Compound	System	Method	Remark	Result
clean NiAl(110)	ordered monolayer of the thiol C12H23F3S (R-SH → RS* + ½ H2, R = 12,12,12-trifluorododecyl), coverage 3.46 molecules nm⁻², 2 per surface cell	BEEF-vdW on rev-vdW-DF2 geometries	not checked against measurements	reaction energy per molecule (from the uncoated surface and the gas, negative if favourable) -1.76 eV; work function of the uncoated surface 4.89 eV
bare (111)-oriented nickel surface	ordered monolayer of the thiol C8H18S (R-SH → RS* + ½ H2, R = octyl), coverage 3.85 molecules nm⁻², 1 per surface cell	rev-vdW-DF2	not checked against measurements	reaction energy per molecule (from the uncoated surface and the gas, negative if favourable) -2.27 eV; reaction energy per area (from the uncoated surface and the gas, negative if favourable) -8.7 eV/nm²; work function of the uncoated surface 5.37 eV
clean RuAl(110)	ordered monolayer of the carboxylic acid C19H38O2 (R-COOH → RCOO* + ½ H2, R = octadecyl), coverage 3.19 molecules nm⁻², 2 per surface cell	rev-vdW-DF2	not checked against measurements; r2SCAN+rVV10's magnetism here may be an artefact	reaction energy per molecule (from the uncoated surface and the gas, negative if favourable) -2.73 eV; reaction energy per area (from the uncoated surface and the gas, negative if favourable) -8.7 eV/nm²; work function of the uncoated surface 4.95 eV
bare (111)-oriented iridium surface	ordered monolayer of the alkyne C8H6 (R-C≡CH → RCC* + ½ H2, R = phenyl), coverage 4.49 molecules nm⁻², 2 per surface cell	optB88-vdW on rev-vdW-DF2 geometries	not checked against measurements; a thicker slab probably binds a little more strongly	reaction energy per molecule (from the uncoated surface and the gas, negative if favourable) -1.92 eV
4H-SiC(0001) slab whose top Si atoms each carry one OH	ordered monolayer of the silanetriol C6H7F9O3Si (O-H* + R-Si(OH)3 → O-Si(OH)2R* + H2O, R = 1H,1H,2H,2H-perfluorohexyl), coverage 3.05 molecules nm⁻², 1 per surface cell	optB88-vdW on rev-vdW-DF2 geometries	not checked against measurements; on the hexagonally stacked one of this polytype's two terraces; the silanes aren't cross-linked	reaction energy per molecule (from the uncoated surface and the gas, negative if favourable) -1.38 eV
bare W(110)	ordered monolayer of the alcohol C10H5F17O (R-OH → RO* + ½ H2, R = 1H,1H,2H,2H-perfluorodecyl), 3.54 molecules per nm², 1 per cell	r²SCAN+rVV10 on rev-vdW-DF2 geometries	not checked against measurements	reaction energy per molecule (from the uncoated surface and the gas, negative if favourable) -2.48 eV; work function of the uncoated surface 5.02 eV
clean α-Al$_2$O$_3$(0001) surface	ordered monolayer of the carboxylic acid C12H25NO2 (R-COOH → RCOO* + H*, R = 11-aminoundecyl, H* on a surface anion), coverage 5.11 molecules nm⁻², 1 per surface cell	BEEF-vdW on rev-vdW-DF2 geometries	not checked against measurements	reaction energy per molecule (from the uncoated surface and the gas, negative if favourable) -2.56 eV
bare Cu(110)	ordered monolayer of the carboxylic acid C19H38O2 (R-COOH → RCOO* + ½ H2, R = octadecyl), 5.58 molecules per nm², 1 per cell	r²SCAN+rVV10 on rev-vdW-DF2 geometries	not checked against measurements; a thicker slab binds a little more weakly	reaction energy per molecule (from the uncoated surface and the gas, negative if favourable) -2.83 eV
clean GaN(10-10)	ordered monolayer of the thiol C11H25NS (R-SH → RS* + H*, R = 11-aminoundecyl, H* on a surface anion), coverage 4.06 molecules nm⁻², 2 per surface cell	optB88-vdW on rev-vdW-DF2 geometries	not checked against measurements	reaction energy per molecule (from the uncoated surface and the gas, negative if favourable) -4.16 eV
clean TiN(100)	ordered monolayer of the thiol C12H23F3S (R-SH → RS* + ½ H2, R = 12,12,12-trifluorododecyl), coverage 3.2 molecules nm⁻², 2 per surface cell	r²SCAN+rVV10 on rev-vdW-DF2 geometries	not checked against measurements	reaction energy per molecule (from the uncoated surface and the gas, negative if favourable) -2.31 eV; work function of the uncoated surface 2.79 eV
bare wurtzite ZnO(10-10)	ordered monolayer of the thiol C6H6S (R-SH → RS* + H*, R = phenyl, H* on a surface anion), 2.98 molecules per nm², 1 per cell	r²SCAN+rVV10 on rev-vdW-DF2 geometries	not checked against measurements	reaction energy per molecule (from the uncoated surface and the gas, negative if favourable) -2.47 eV
bare (111)-oriented silver surface	ordered monolayer of the carboxylic acid C11H5F17O2 (R-COOH → RCOO* + ½ H2, R = 1H,1H,2H,2H-perfluorodecyl), coverage 2.32 molecules nm⁻², 1 per surface cell	rev-vdW-DF2	not checked against measurements	reaction energy per molecule (from the uncoated surface and the gas, negative if favourable) -0.81 eV; reaction energy per area (from the uncoated surface and the gas, negative if favourable) -1.9 eV/nm²; work function of the uncoated surface 4.78 eV